Experimentally, CdTe (F-43m) has a zone-centre LO phonon of 21.1 meV, or 170 cm⁻¹ (bulk).
Q: What does DFT-r2SCAN give for zinc-blende CdTe in F-43m?
A: The ω_max(Γ) with LO-TO splitting is 162 cm⁻¹ and the Γ-point LO phonon wavenumber is 162 cm⁻¹.

When CaO (Fm-3m) is measured, the zone-centre LO phonon is 557 cm⁻¹ (NaCl type).
Task: estimate the HSEsol result for lime (calcium oxide).
Answer: ω_max(Γ) with LO-TO splitting 580 cm⁻¹ and Γ-point LO phonon wavenumber 580 cm⁻¹

When CdF2 (Fm-3m) is measured, the zone-centre LO phonon is 404 cm⁻¹ (fluorite, 298 K).
Task: estimate the DFT-PBEsol result for cubic cadmium fluoride.
Answer: ω_max(Γ) with LO-TO splitting 373 cm⁻¹ and Γ-point LO phonon wavenumber 373 cm⁻¹

When PbTe (Fm-3m) is measured, the zone-centre LO phonon is 114 cm⁻¹ (NaCl type, 300 K).
Q: What does r²SCAN+rVV10 give for rock-salt lead telluride in Fm-3m?
A: The ω_max(Γ) with LO-TO splitting is 118 cm⁻¹ and the Γ-point LO phonon wavenumber is 118 cm⁻¹.